Crystal & Symmetry & Theory & Remark & net magnetic moment μ [μ_B/atom] \\
\hline
NiFe2 & No. 225 & DFT-PBE & - & 2.2 \\
CoIr & No. 166 & DFT-PBE & not the ground state & 0.7 \\